DFT results

| Formula | Symmetry | Case | Theory | ΔHf [eV per atom] |
|---|---|---|---|---|
| BaNi2F6 | Fm-3m | - | PBE | -2.4 |
| tetragonal Ruddlesden-Popper Sr3Hf2O7 | - | spin-restricted | PBE | -3.2 |
| thallium tantalum sulfide Tl3TaS4 | I-43m | - | r2SCAN | -0.8 |
| Ba-Mg-Zn compound BaMg3Zn2 | P6/mmm | - | r2SCAN | -0.1 |
| sodium lithium vanadium oxide NaLiV2O4 | C2/m | - | r2SCAN+U | -2.4 |
| CaCdSb2 | Pnma | - | r2SCAN+rVV10 | -0.6 |
| Ti-Sn compound Ti3Sn | Pm-3m | - | PBE | -0.3 |
| rubidium cadmium indium antimonide RbCdInSb2 | I-4m2 | - | HSEsol | -0.3 |
| Pr10Si6O20(CN2)N4 | P1 | - | r2SCAN | -3.0 |
| KEuSiS4 | P21 | - | PBE | -1.3 |
| ytterbium nickel bismuth fluoride YbNiBiF | P4/nmm | - | r2SCAN | -1.6 |
| lithium copper oxide Li3CuO2 | P4_2/mcm | - | r2SCAN | -1.6 |
| La2AlO3N | I4mm | - | r2SCANh | -3.1 |
| titanium aluminum silicide Ti2Al5Si | P4/mmm | - | PBE | -0.4 |
| TeBr2 (tellurium dibromide) | P2_1/c | - | rev-vdW-DF2 | -0.2 |
| LiY2PO6 | P2_1/c | - | r2SCAN | -3.1 |
| HeMnF3 | I4/mcm | - | r2SCAN+U | -2.2 |
| CdAlPS | Pmn21 | - | r2SCANh | -0.8 |
| AlOBr (aluminum oxybromide) | Pca2_1 | - | rev-vdW-DF2 | -2.3 |
| YSI | Pmmn | - | r2SCAN+D3 | -2.1 |
| AuSbTe | C2/m | - | r2SCAN+rVV10 | -0.1 |
| Lu-Hf-Ir-Sn compound LuHf2Ir3Sn3 | I-4m2 | - | r2SCAN | -0.8 |
| Cs4ZrSnBi4 | I222 | - | HSE06 | -0.4 |
| LuSCl | Pmmn | - | r2SCAN | -2.4 |
| lanthanum magnesium tin iodide LaMgSnI | P-3m1 | - | r2SCAN+rVV10 | -1.0 |
| K2LiLuP2 | Ibam | - | HSEsol | -0.9 |
| nickel rhodium platinum silicide Ni2RhPtSi2 | P-62m | - | r2SCAN | -0.6 |
| cesium cerium fluoride Cs3CeF6 | Fm-3m | - | r2SCAN+U | -3.5 |
| He2NiO2 | R-3m | - | r2SCAN+rVV10 | -0.5 |
| hafnium zirconium nitride Hf2Zr3N | P6_3/mmc | - | r2SCAN | -0.6 |
| Cs2MgH4 | I4/mmm | - | r2SCAN+rVV10 | -0.4 |
| Eu2H2S | P-3m1 | - | r2SCAN | -1.4 |